Computed values

With PBEsol on r²SCAN+rVV10 geometries, we obtain for a freestanding (101)-oriented ZrO2 thin film 8 cation layers thick, cut from the ferroelectric orthorhombic Pca2_1 phase (polar axis ∥ c, 1×2 cell (74 Å²), OH⁻ adsorption on the (+) face and H⁺ adsorption on the (−) face, 3 each per cell) (remark: not checked against measurements; sensitive to the arrangement of H) a vacuum level at the polarization's positive face minus that at its negative face of 0.84 eV.

Calculations on a free-standing (001) film of 12 cation layers cut from polar orthorhombic (Pca21) HfO2 (polar axis c, with 1 × (OH⁻ added on the positive face and H⁺ added on the negative face) per 26 Å² cell) with r²SCAN+rVV10 (remark: not checked against measurements; sensitive to the arrangement of H) yield a vacuum level at the polarization's positive face minus that at its negative face of 0.62 eV.

Calculations on a free-standing (011) film of 12 cation layers cut from polar orthorhombic (Pca21) Hf0.5Zr0.5O2 (polar axis c, Hf and Zr in alternate planes, with 3 H2O taken up on each face and 1 × (H⁺ taken off on the positive face and H⁺ added on the negative face) per 37 Å² cell) with PBEsol on r²SCAN+rVV10 geometries (remark: not checked against measurements; some molecules are loosely bound and turn easily; sensitive to the arrangement of H) yield a vacuum level at the polarization's positive face minus that at its negative face of -0.05 eV.